1. amorphous InGaZnO_x (In/Ga/Zn molar ratio 1/3/6), In atom (neighbours O at 2.09, 2.09, 2.16, 2.24, 2.24 and 2.29 Å; nearest metal Ga at 3.02 Å; 4.97 Å from the defect) at an O vacancy with one H 2.3 Å away (charge 0; as H on metal; the missing O was bonded to 1 Ga and 2 Zn; the metals nearest to the vacant site are Ga at 1.7 Å, Zn at 1.8 Å, Zn at 2.2 Å, Zn at 2.6 Å and Ga at 3.2 Å): HSE06 on r2SCAN geometries (remark: a learned potential made the glass; this form is never the stable one in HSE06) integrated s spin density within the atom's PAW sphere 0.003 electrons, p-orbital spin population in the atom's PAW sphere 0.002 electrons, local d spin magnetization in the PAW sphere 0.001 electrons
2. InGaZnO4 (amorphous, quench rate = 270 K/ps), Zn atom (neighbours O at 1.93, 1.94 and 2.01 Å; nearest metal Ga at 2.71 Å; 2.25 Å from the defect) at an O vacancy holding one H (charge 0; as H on metal; the missing O was bonded to 1 In, 1 Ga and 1 Zn; nearest metals Ga at 1.3 Å, Zn at 2.2 Å, In at 2.3 Å, In at 3.1 Å and Ga at 3.5 Å): LAK on r2SCAN geometries (remark: a learned potential made the glass; it may ionize in a larger cell; this form is never the stable one in HSE06) integrated s spin density within the atom's PAW sphere 0.025 electrons, p-orbital spin population in the atom's PAW sphere 0.037 electrons, local d spin magnetization in the PAW sphere 0.019 electrons
3. amorphous In-Ga-Zn oxide (In:Ga:Zn = 1:1:4), O atom (neighbours Zn at 1.90 Å (which has 4 O), Zn at 1.95 Å (4 O), Zn at 1.97 Å (4 O), Zn at 2.10 Å (4 O); 3.32 Å from the defect) at an O vacancy with one H 2.2 Å away (charge 0; as H on metal; the missing O was bonded to 4 Zn; the metals nearest to the vacant site are Zn at 1.5 Å, Zn at 2.3 Å, Zn at 2.9 Å, Zn at 3.1 Å and Zn at 3.2 Å): r2SCAN meta-GGA (remark: a learned potential made the glass; it may ionize in a larger cell; this form is never the stable one in HSE06) integrated s spin density within the atom's PAW sphere 0.005 electrons, p-orbital spin population in the atom's PAW sphere 0.031 electrons
4. amorphous In-Ga oxide (In:Ga = 1:1), In atom (neighbours O at 2.06, 2.08, 2.09, 2.13 and 2.18 Å; nearest metal Ga at 3.00 Å; 5.25 Å from the defect) at an O vacancy holding one H (charge 0; as H on metal; the missing O was bonded to 1 In and 2 Ga; nearest metals Ga at 1.8 Å, In at 2.1 Å, Ga at 2.8 Å, In at 3.5 Å and Ga at 3.7 Å): r2SCAN meta-GGA (remark: a learned potential made the glass; it may ionize in a larger cell; this form is never the stable one in HSE06) integrated s spin density within the atom's PAW sphere 0.003 electrons, p-orbital spin population in the atom's PAW sphere 0.001 electrons, local d spin magnetization in the PAW sphere 0.001 electrons
5. amorphous oxide of In and Zn in the atomic ratio 1:5, In atom (neighbours O at 2.12, 2.12, 2.21, 2.22, 2.30 and 2.33 Å; nearest metal Zn at 2.97 Å; 4.78 Å from the defect) at an O vacancy with one H 2.1 Å away (charge 0; as H on metal; the missing O was bonded to 4 Zn; the metals nearest to the vacant site are Zn at 1.9 Å, Zn at 2.0 Å, Zn at 2.1 Å, Zn at 2.4 Å and Zn at 2.7 Å): LAK on r2SCAN geometries (remark: a learned potential made the glass; it may ionize in a larger cell; this form is never the stable one in HSE06) integrated s spin density within the atom's PAW sphere 0.004 electrons, p-orbital spin population in the atom's PAW sphere 0.000 electrons, local d spin magnetization in the PAW sphere 0.000 electrons
6. amorphous InGaZnO_x (In/Ga/Zn molar ratio 2/1/3), In atom (neighbours O at 2.09, 2.12, 2.18, 2.19 and 2.31 Å; H at 2.06 Å; nearest metal Zn at 3.12 Å; 2.06 Å from the defect) at an O vacancy holding one H (charge 0; as H on metal; the missing O was bonded to 1 In and 2 Zn; nearest metals Zn at 1.9 Å, In at 2.2 Å, Zn at 2.2 Å, In at 2.8 Å and Zn at 3.1 Å): HSE06 on r2SCAN geometries (remark: a learned potential made the glass; it may ionize in a larger cell; this form is never the stable one in HSE06) integrated s spin density within the atom's PAW sphere 0.003 electrons, p-orbital spin population in the atom's PAW sphere 0.005 electrons, local d spin magnetization in the PAW sphere 0.003 electrons
7. amorphous InGaZnO_x (In/Ga/Zn molar ratio 4/1/1), Ga atom (neighbours O at 1.81, 1.85 and 1.87 Å; nearest metal Zn at 2.67 Å; 1.96 Å from the defect) with the most spin in its sphere at an O vacancy (charge +1; the missing O was bonded to 2 In, 1 Ga and 1 Zn; nearest metals Zn at 1.9 Å, Ga at 2.0 Å, In at 2.5 Å, In at 2.7 Å and Ga at 3.2 Å): LAK on r2SCAN geometries (remark: a learned potential made the glass; the structure isn't a minimum in HSE06; this form is never the stable one in HSE06) integrated s spin density within the atom's PAW sphere 0.065 electrons, p-orbital spin population in the atom's PAW sphere 0.102 electrons, local d spin magnetization in the PAW sphere 0.007 electrons
8. amorphous Ga-Zn oxide (Ga:Zn = 1:1), Ga atom (neighbours O at 1.84, 1.85, 1.89 and 1.94 Å; nearest metal Zn at 3.00 Å; 4.5 Å from the defect) at an O vacancy holding one H (charge 0; as H on metal; the missing O was bonded to 1 Ga and 3 Zn; nearest metals Zn at 1.9 Å, Zn at 2.1 Å, Ga at 2.1 Å, Zn at 3.0 Å and Ga at 3.3 Å): HSE06 on r2SCAN geometries (remark: a learned potential made the glass; the structure isn't a minimum in HSE06; it may ionize in a larger cell; this form is never the stable one in HSE06) integrated s spin density within the atom's PAW sphere 0.007 electrons, p-orbital spin population in the atom's PAW sphere 0.001 electrons, local d spin magnetization in the PAW sphere 0.000 electrons
9. amorphous In-Ga-Zn oxide (In:Ga:Zn = 1:3:2), O atom (neighbours Ga at 1.79 Å (which has 4 O), Zn at 1.93 Å (5 O), In at 2.02 Å (4 O); 2.49 Å from the defect) at an O vacancy with one H 2.4 Å away (charge 0; as H on metal; the missing O was bonded to 2 In, 1 Ga and 1 Zn; the metals nearest to the vacant site are In at 2.0 Å, In at 2.1 Å, Ga at 2.2 Å, Zn at 2.5 Å and Zn at 3.6 Å): r2SCAN meta-GGA (remark: a learned potential made the glass; this form is never the stable one in HSE06) integrated s spin density within the atom's PAW sphere 0.003 electrons, p-orbital spin population in the atom's PAW sphere 0.051 electrons
10. amorphous oxide of In and Ga in the atomic ratio 3:1, H atom (neighbours Ga at 1.54 Å (which has 3 O); nearest O at 2.26 and 2.53 Å) at an O vacancy with one H 3.9 Å away (charge 0; as H on metal; the missing O was bonded to 1 In and 2 Ga; the metals nearest to the vacant site are Ga at 1.4 Å, In at 2.2 Å, In at 2.5 Å, In at 2.6 Å and In at 3.6 Å): LAK on r2SCAN geometries (remark: a learned potential made the glass; this form is never the stable one in HSE06) integrated s spin density within the atom's PAW sphere 0.004 electrons
11. amorphous In-Zn oxide (In:Zn = 1:2), In atom (neighbours O at 2.16, 2.18, 2.26, 2.29 and 2.59 Å; nearest metal Zn at 2.86 Å; 1.78 Å from the defect) with the most spin in its sphere at an O vacancy with one H 2.4 Å away (charge 0; as H on metal; the missing O was bonded to 2 In and 1 Zn; the metals nearest to the vacant site are In at 1.8 Å, Zn at 1.8 Å, In at 2.4 Å, In at 3.1 Å and Zn at 3.7 Å): HSE06 on r2SCAN geometries (remark: a learned potential made the glass; this form is never the stable one in HSE06) integrated s spin density within the atom's PAW sphere 0.110 electrons, p-orbital spin population in the atom's PAW sphere 0.072 electrons, local d spin magnetization in the PAW sphere 0.009 electrons
12. amorphous In-Ga-Zn oxide (In:Ga:Zn = 1:1:2), In atom (neighbours O at 2.08, 2.12, 2.16 and 2.19 Å; nearest metal Zn at 3.30 Å; 2.06 Å from the defect) at an O vacancy with one H 4.3 Å away (charge 0; as H on metal; the missing O was bonded to 2 In and 2 Zn; the metals nearest to the vacant site are Zn at 1.9 Å, In at 2.1 Å, Zn at 2.2 Å, Zn at 2.6 Å and Zn at 3.2 Å): HSE06 on r2SCAN geometries (remark: a learned potential made the glass; it may ionize in a larger cell; this form is never the stable one in HSE06) integrated s spin density within the atom's PAW sphere 0.051 electrons, p-orbital spin population in the atom's PAW sphere 0.022 electrons, local d spin magnetization in the PAW sphere 0.007 electrons